Compound	Space group	Case	Functional	Longest distance from Ta to its first shell of neighbours [Å]	Strain normal to the (100) plane [%]
Ta<sub>2</sub>O<sub>5</sub>	Pmmn	-0.5% (100) biaxial strain	DFT-PBE	2.211	0.387